Computed values

r²SCAN predicts that a substitutional lutetium impurity at the platinum site in A15 Ti3Pt (on 1 of 8 sublattice sites) has a cell length a of 5.068 Å, an avg. dopant–NN distance (12 neighbors) of 2.966 Å and a relative variation of the volume per atom of 2.732 %. r²SCAN gives Ni substituting for Ag in AgAlO2 [P63/mmc] (1 in 8) a cell length a of 2.870 Å, a lattice constant c of 12.14 Å, an avg. dopant–NN distance (2 neighbors) of 1.971 Å and a relative variation of the volume per atom of -1.554 %. r²SCAN predicts that Li2Mg2BiAs [No. 115] has a cell length a of 4.555 Å and a lattice constant c of 6.497 Å. r²SCAN gives PdNi2B [No. 63] a cell length a of 2.981 Å, a lattice constant b of 8.299 Å and a lattice constant c of 6.636 Å. r²SCAN predicts that Ga6AlAs7 [Imm2] has a cell length a of 4.009 Å, a lattice constant b of 28.06 Å and a lattice constant c of 5.668 Å. r²SCAN gives Sc4Zn [No. 139] a cell length a of 3.272 Å, a lattice constant c of 21.12 Å, a mass per unit volume of 3.602 g/cm3, an average nearest-neighbour interatomic distance of 3.032 Å and a smallest interatomic separation of 2.872 Å. r²SCAN predicts that Ag3CuIn3 [P63/mmc] has a cell length a of 8.414 Å, a lattice constant c of 4.503 Å, a mass per unit volume of 8.800 g/cm3, an average nearest-neighbour interatomic distance of 2.725 Å and a smallest interatomic separation of 2.692 Å. r²SCAN gives a substitutional silicon impurity at the germanium site in Pd6Ge2As [No. 157] (on 1 of 12 sublattice sites) a cell length a of 6.802 Å, a lattice constant c of 3.391 Å, an avg. dopant–NN distance (9 neighbors) of 2.567 Å and a relative variation of the volume per atom of -0.251 %.